First-principles data

Compound	Space group	Case	Functional	Result
lutetium fluoride	P-3m1, trigonal	-	HSE06@PBE	calculated band-gap energy 9.9 eV
Cu3Ni2(0 0 1) surface	Immm, orthorhombic	19.0 Å thin film	GGA-PBE	mean NN distance 2.474 Å; height difference between the highest and lowest nuclei in the film 17.56 Å; shortest nearest-neighbor distance 2.448 Å